First-principles data

Ga4AuY (space group Cmcm); r2SCAN meta-GGA; states at the Fermi level per eV per atom of its element (Y 4d) 0.48; states at the Fermi level per eV per atom of its element (Au 5d) 0.095; states at the Fermi level per eV per atom of its element (Ga 4s) 0.095; states at the Fermi level per eV per atom of its element (Ga 4p) 0.21